When Ti on Hf's site next to interstitial N in monoclinic HfO2 (P21/c) (charge +2, spin 1/2, about C1 symmetry, nucleus: Hf with 7 O at 2.03 to 2.43 Å, 3.23 Å from the atom with the most spin) is calculated with DD-PBE0 on HSE06 geometries, the site spin magnetisation (Voronoi-cell integration) is 0.008 electrons.